Computed values

At the r²SCAN+rVV10 level, a (110) slab of zinc blende BeTe shows an ionisation energy IE at the slab's level of DFT of 5.44 eV and an E_vac − E_CBM with the slab's XC functional of 3.15 eV.

According to r²SCAN+rVV10, a (001) slab of HgCd2Cl6 (space group C2/m) (against: Si) has an ionisation energy IE at the slab's level of DFT of 7.98 eV and an E_vac − E_CBM with the slab's XC functional of 4.91 eV.